Simulation summary

formula; symmetry; case; theory; remark; result
tetragonal KTlCl4; I4_1/a, #88; -; PET-OMAD-S (machine-learned potential); -; "elastic tensor component C44 4.22 GPa; isotropic Poisson ratio (VRH) 0.337; isotropic aggregate VP 2.295 km s⁻¹; speed of sound (shear waves, polycrystal) 1.139 km s⁻¹; elastic Debye temperature θD 122.3 K"
orthorhombic IrPTe; Pbca, #61; phosphorus-site nitrogen (NP), 1/8 substitution; DFT-PBEsol; -; substitutional energy 3.46 eV
monoclinic In6Al5GeP10Sb2; Cm, #8; dopants close together; PET-MAD-S 1.6 (machine-learned potential); -; defect–defect interaction energy (negative if attractive) 0.160 eV
cubic Fe2Al3Si; Fd-3m, #227; -; HSEsol; -; density of states within about 0.4 eV of the Fermi energy 0.304 states/eV per atom
Mg2VO4; Fd-3m; Ag substituting for Mg, 1 in 8; DFT-PBEsol; -; "density of states within about 0.4 eV of the Fermi energy 0.343 states/eV per atom; spin polarization near EF 95.12 %; total spin magnetic moment of the cell 3 μB; largest on-site spin moment 0.736 μB"
tetragonal CuInSiTe4; I-4, #82; copper-site manganese (MnCu), 1/5 substitution; GAM; doubtful: the moment doesn't fit the electron count, so bands are partly filled on this k-mesh; "total spin magnetic moment of the cell 4.752 μB; largest on-site spin moment 4.272 μB"
hexagonal Zr3CoNi2Al3; P-62m, #189; -; HISS; -; calculated band gap 0.00 eV
HfAuIn; Cmcm; (001) surface, 5.1 Å film; DFT-PBEsol; -; calculated band gap 0.00 eV
monoclinic NbW2S3Te3; Cm, #8; atomically thin sheet, 2-layer; r2SCAN+rVV10; -; cleavage energy Ecl 0.36 J m⁻²
cubic MgSc2Ir; Fm-3m, #225; scandium-site hafnium (HfSc), 1/16 substitution; HSE12s; -; density of states within about 0.4 eV of the Fermi energy 0.561 states/eV per atom
Zr3Ru4Ga; R-3m; In substituting for Ga, 1 in 4; DFT-HSE06; -; density of states within about 0.4 eV of the Fermi energy 0.319 states/eV per atom
V3Au2; I4/mmm; (110) surface, 4.3 Å film; DFT-r2SCAN; -; surface energy per unit area 1.71 J m⁻²
tetragonal YSc4Ir5; P4/mmm, #123; (110) surface, slab thickness = 9.1 Å; DFT-PBEsol; -; calculated band gap 0.00 eV
FeCoGa; I4mm; (100) surface, 5.7 Å film; DFT-PBEsol; -; "density of states within about 0.2 eV of the Fermi energy 0.796 states/eV per atom; largest on-site spin moment 2.477 μB"
monoclinic Si6GeSn5; Cm, #8; tin-site antimony (SbSn) (site 3 of 5), 1/15 substitution; DFT-r2SCAN; -; density of states within about 0.4 eV of the Fermi energy 0.148 states/eV per atom
orthorhombic Mg4La2PtAg; Amm2, #38; -; DFT-PBEsol; -; lowest Γ-point phonon frequency excluding acoustic modes (imaginary reported as negative) 61.53 cm^-1